| Formula | Space group | System | Method | Remark | Result |
|---|---|---|---|---|---|
| Pb2HfTiO6 | P4mm | -0.8% biaxial strain in the (110) plane | MACE-MPA-0 (machine-learned potential) | - | strain-induced change in total energy 1.071 meV per atom; mean in-plane stress (negative in compression) -1.572 GPa |
| ordered W0.25Mo0.75 | Pmma | +3.6% uniaxial strain along [001], other dimensions held | EAM (force field) | - | strain-induced change in total energy 27.34 meV per atom; longitudinal stress in uniaxial tension (+) or compression (−) 15.00 GPa |
| Bi6Te5Se | P3m1 | -1% biaxial strain in the (0001) plane | LDA | doubtful: it includes the strain energy of another functional's geometry | strain-induced change in total energy 0.598 meV per atom |
| ordered Cd0.2Zn0.8S | P3m1 | -2% biaxial strain in the (0001) plane | SevenNet-l3i5+D3(BJ) (machine-learned potential) | - | strain-induced change in total energy 6.637 meV per atom; mean in-plane stress (negative in compression) -2.645 GPa |
| InGaAl2O6 | R3 | -2% uniaxial strain along [0001] | PET-OMAD-S (machine-learned potential) | - | strain-induced change in total energy 3.381 meV per atom; longitudinal stress in uniaxial tension (+) or compression (−) -5.537 GPa |
| zirconium nitride bromide (ZrNBr) | - | ultrathin sheet, -2% biaxial strain in its plane | LDA | - | strain-induced change in total energy 11.25 meV per atom; average in-plane stress (tensile positive) -3.736 N/m |
| BiSbTe2 | P3m1 | +1.2% uniaxial strain along [1-100] | MACE-MPA-0+D3(BJ) (machine-learned potential) | - | strain-induced change in total energy 0.520 meV per atom; longitudinal stress in uniaxial tension (+) or compression (−) 0.425 GPa |
| VMoO5 | - | sheet, -1% uniaxial strain in its plane, at right angles to a shortest lattice vector | r2SCAN | - | strain-induced change in total energy -4.003 meV per atom; 2D uniaxial stress σ (positive in tension) -0.298 N/m |
| 8H-zinc sulphide | - | -1.5% biaxial strain in the (10-10) plane, other dimensions held | Stillinger-Weber (force field) | - | strain-induced change in total energy 5.616 meV per atom; mean in-plane stress (negative in compression) -3.384 GPa |
| Ni3SeO6 | R3 | -0.5% biaxial strain in the (10-10) plane | PET-OMat-S (machine-learned potential) | not the ground state | strain-induced change in total energy 0.463 meV per atom; mean in-plane stress (negative in compression) -1.478 GPa |
| Ba2MnVO6 | Pmm2 | +1.5% biaxial strain in the (001) plane | PBEsol | doubtful | strain-induced change in total energy 4.071 meV per atom |
| MoSSe | - | ultrathin sheet, +2.4% uniaxial strain along a shortest lattice vector | Stillinger-Weber (force field) | - | strain-induced change in total energy 4.999 meV per atom; 2D uniaxial stress σ (positive in tension) 2.194 N/m |
| zinc metastannate (ZnSnO3) | C2/m | +1.6% biaxial strain in the (100) plane, other dimensions held | rigid-ion Morse (force field) | - | strain-induced change in total energy 6.569 meV per atom; mean in-plane stress (negative in compression) 5.215 GPa |
| Cd5SSe2Te2 | R3m | +1% uniaxial strain along [0001], other dimensions held | SevenNet-0 (machine-learned potential) | - | strain-induced change in total energy 0.638 meV per atom; longitudinal stress in uniaxial tension (+) or compression (−) 0.644 GPa |
| α-zirconium | - | +1% uniaxial strain along [11-20] | EAM (force field) | - | strain-induced change in total energy 0.689 meV per atom; longitudinal stress in uniaxial tension (+) or compression (−) 0.953 GPa |
| MnCoNi | P3m1 | -3% biaxial strain in the (0001) plane | MACE-MPA-0 (machine-learned potential) | - | strain-induced change in total energy 24.33 meV per atom; mean in-plane stress (negative in compression) -13.40 GPa |
| ordered Ga0.25Al0.75N | Pm | +1.2% uniaxial strain along [100] | PET-OMAD-S (machine-learned potential) | - | strain-induced change in total energy 1.411 meV per atom; longitudinal stress in uniaxial tension (+) or compression (−) 3.542 GPa |
| 4H-silicon carbide | - | -2.4% biaxial strain in the (0001) plane | Tersoff (force field) | - | strain-induced change in total energy 23.26 meV per atom; mean in-plane stress (negative in compression) -15.60 GPa |
| Ga8P3NAs4 | R3m | -0.75% biaxial strain in the (0001) plane | HSE06 | doubtful: it includes the strain energy of another functional's geometry | strain-induced change in total energy 3.176 meV per atom |
| PdTiMoSe6 | - | ultrathin sheet, -1.2% biaxial strain in its plane | PBE | - | strain-induced change in total energy 2.918 meV per atom; average in-plane stress (tensile positive) -1.086 N/m |
| rock-salt lead(II) telluride | Fm-3m | -0.5% biaxial strain in the (110) plane | GFN1-xTB (tight binding) | - | strain-induced change in total energy 0.887 meV per atom; mean in-plane stress (negative in compression) -0.941 GPa |
| Sr3HfZr2O9 | P4/mmm | +1% uniaxial strain along [001] | PBEsol | - | strain-induced change in total energy 1.254 meV per atom; longitudinal stress in uniaxial tension (+) or compression (−) 3.096 GPa |
| In4PAsSb2 | Cm | +3% biaxial strain in the (001) plane | MACE-MPA-0 (machine-learned potential) | - | strain-induced change in total energy 10.71 meV per atom; mean in-plane stress (negative in compression) 1.763 GPa |
| ordered W0.5Mo0.5S2 | R3m | +1.5% uniaxial strain along [1-100], other dimensions held | GFN1-xTB (tight binding) | doubtful: it relaxed to a cell whose proportions differ from the given one's by over 8% | strain-induced change in total energy 2.036 meV per atom; longitudinal stress in uniaxial tension (+) or compression (−) 2.523 GPa |
| BiInSb4Te9 | - | ultrathin sheet, +1.6% biaxial strain in its plane | PET-MAD-S 1.6 (machine-learned potential) | - | strain-induced change in total energy 3.503 meV per atom; average in-plane stress (tensile positive) 1.075 N/m |
| ruthenium tetraboride (RuB4) | Pnnm | -1.2% uniaxial strain along [100] | PET-OMAD-S (machine-learned potential) | - | strain-induced change in total energy 1.021 meV per atom; longitudinal stress in uniaxial tension (+) or compression (−) -3.305 GPa |
| Y3Sc2AlN6 | P3m1 | -2.4% uniaxial strain along [11-20] | PET-OMat-S (machine-learned potential) | - | strain-induced change in total energy 6.090 meV per atom; longitudinal stress in uniaxial tension (+) or compression (−) -6.607 GPa |
| SnSi6C7 | I-4m2 | -2% biaxial strain in the (001) plane | PET-OMat-S (machine-learned potential) | - | strain-induced change in total energy 11.16 meV per atom; mean in-plane stress (negative in compression) -8.225 GPa |
| BaZrPI | R3m | -2.4% biaxial strain in the (10-10) plane | PBEsol | - | strain-induced change in total energy 7.328 meV per atom; mean in-plane stress (negative in compression) -1.812 GPa |
| perovskite yttrium chromite | - | -1.5% biaxial strain in the (001) plane | MACE-MPA-0 (machine-learned potential) | not the ground state | strain-induced change in total energy 5.244 meV per atom; mean in-plane stress (negative in compression) -4.958 GPa |
| ordered In0.5Ga0.5P | Pmn2_1 | -2.25% biaxial strain in the (001) plane | r2SCAN | - | strain-induced change in total energy 8.906 meV per atom; mean in-plane stress (negative in compression) -2.853 GPa |
| GeSi4C5 | I-4m2 | +1.6% biaxial strain in the (001) plane | PBE | - | strain-induced change in total energy 6.653 meV per atom; mean in-plane stress (negative in compression) 6.177 GPa |